First-principles data

HISS run on oxygen vacancy with 2 incorporated fluorine atoms near the interface of amorphous HfO2 on amorphous InGaZn4O7, 0.6 Å into the amorphous InGaZn4O7 from interface 1 (remark: one site in one model; shallow levels aren't counted) finished: stable charge across the gap of amorphous InGaZn4O7 = 0.00 e